DFT results

| crystal | symmetry | functional | remark | result |
|---|---|---|---|---|
| ErPm2Rb3S6 | C2/m | r2SCAN+rVV10 | - | energy separation between the two highest valence bands 0.00 eV |
| AuNi3Si6 | R-3m | r2SCAN meta-GGA | - | volume 13.7 A^3/atom |
| Co5Fe11 | P4/mmm | r2SCAN meta-GGA | - | net magnetization 2.47 T; electron spin polarisation at εF -33 % |
| InS2BrO8 | C2/m | r2SCAN shifted to the HSE06 gap | - | E_onset (direct absorption, α = 1/μm) 5.43 eV; theoretical onset energy in excess of the band gap Eg 1.47 eV; E_onset (direct absorption, α = 10/μm) 5.56 eV; coefficient of direct absorption for 589 nm light 0.00 per μm; η_max of an ideal 0.5 μm thick solar cell (direct transitions only) 0.0 % |
| Ag2Pt4Pd3 | P3m1 | r2SCAN meta-GGA | - | NN Pt–Ag separation 2.71 Å; closest Ag–Ag contact distance 2.75 Å; closest Pd–Pd contact distance 2.75 Å; closest Pt–Pt contact distance 2.75 Å |
| FeTlCl4 | P2_1/m | r2SCAN+U+rVV10 | - | θCW -19 K |
| In3Y2La3 | Immm | r2SCAN meta-GGA | - | avg. Bader vol. (La) 27.6 Å^3; avg. Bader vol. (Y) 26.8 Å^3; avg. Bader vol. (In) 38.2 Å^3 |
| Sn2LiNaS4 | Fmm2 | r2SCAN meta-GGA | - | intraband plasma frequency 3.54 eV; Fermi-surface rms average of vF 9.00 ×10⁵ m/s; λ × ρ0 38.9 ×10⁻¹⁶ Ω m²; min. plasma freq. 1.58 eV; Drude plasma energy (maximum over directions) 5.63 eV; ρ × λ (best axis) 17.8 ×10⁻¹⁶ Ω m² |
| Al2Pd2Ir | Cmmm | r2SCAN meta-GGA | elastically unstable | C11 324 GPa; C12 142 GPa; C13 105 GPa; C22 289 GPa; C23 113 GPa; C33 314 GPa |
| In3Pt3La | P6_3/m | r2SCAN meta-GGA | - | reflectance dip wavelength 420 nm; R_min at the reflectivity dip 43 % |
| CoTaTe2 | P3m1 | r2SCAN + SOC | - | VB spin splitting 100 meV; conduction-band spin splitting 150 meV |
| NiCuO2 | C2/m | r2SCAN+U | - | splitting between the top valence band and the next same-spin band 0.79 eV |